r²SCAN predicts that a neutral missing niobium atom in tetragonal TiNbZn2 (space group P4/mmm, no. 123) (32-atom host supercell, chemical potentials taken from the elemental phases) has a formation energy E_f of 2.17 eV.
GGA-PBEsol predicts that a neutral missing gallium atom in trigonal PtAuGa2 (space group P-3m1, no. 164) (36-atom host supercell, chemical potentials taken from the elemental phases) has a formation energy E_f of 1.69 eV.
AM05 predicts that a neutral missing selenium atom (site 1 of 2) in orthorhombic Pb7Se4Te3 (space group Immm, no. 71) (28-atom host supercell, chemical potentials taken from the elemental phases) (remark: doubtful: it includes the strain energy of another functional's geometry) has a formation energy E_f of 2.51 eV.
LDA gives a neutral P-on-Ga antisite (site 3 of 3) in InGa5P6 (space group Pmm2) (24-atom cell, from the pure elements) (remark: doubtful: it includes the strain energy of another functional's geometry) a formation energy E_f of 2.55 eV.
r²SCAN gives a neutral missing manganese atom (next to 4 Co and 8 Ni) in tetragonal Mn2CoNi5 (space group P4/mmm, no. 123) (32-atom host supercell, chemical potentials taken from the elemental phases) a formation energy E_f of 2.51 eV.
LDA predicts that a neutral Ge-on-C antisite in SnGe7C2 (space group I-4m2) (50-atom cell, from the pure elements) (remark: doubtful: it includes the strain energy of another functional's geometry) has a formation energy E_f of -3.50 eV.
HSE06 predicts that a neutral missing sodium atom (site 2 of 2) in rhombohedral Na2TlBiI6 (space group R3, no. 146) (30-atom host supercell, chemical potentials taken from the elemental phases) (remark: doubtful: it includes the strain energy of another functional's geometry) has a formation energy E_f of 3.59 eV.
GGA-PBEsol predicts that a neutral missing palladium atom (next to 3 Ca, 5 Pd and 3 Sb) in trigonal Ca2Pd9Sb4 (space group P-3m1, no. 164) (45-atom host supercell, chemical potentials taken from the elemental phases) has a formation energy E_f of 0.02 eV.